DFT results

amorphous InZnO_x (In/Zn = 1/1), O atom (bonded to 1 In and 3 Zn; 2.67 Å from the defect) at an O vacancy holding two H (charge 0; as two H on metals; the missing O was bonded to 3 In; nearest metals In at 1.9 Å, In at 2.3 Å, In at 2.4 Å, Zn at 3.2 Å and Zn at 3.3 Å); HSE06 on r2SCAN geometries (remark: such values missed their lab check; a learned potential made the glass; includes a lasting rearrangement of the glass); quadrupole coupling C_Q of ¹⁷O 1.21 MHz
(101) face of alpha-cristobalite (SiO2) bearing 4.9 OCH3 groups per square nanometer, Cl atom (bonded to C of the surface) of reacted AlCl3 (split into AlCl2 (on O) and CH3Cl (with CH3 from the slab, with no bond to the surface)), surface concentration Γ = 0.61 nm⁻²; PBEsol ΔSCF on r2SCAN+rVV10 geometries (remark: not checked against measurements; other products may be lower); core-level Cl 2p3/2 binding-energy shift (relative to Cl bonded to Al in gaseous AlCl3) -2.07 eV